Computed values

Calculations on CsCuSc2S4 (#63) with DFT (r2SCAN) yield a density of states effective mass for electrons of 1.7 m_e, a Nc at 300 K of 5.7e+19 per cm³, an energy separation to the next conduction band of 0.00 eV, an effective hole mass of 1.7 m_e, a hole density-of-states effective mass of 3.1 m_e and an effective density of states in the valence band at 300 K of 1.3e+20 per cm³.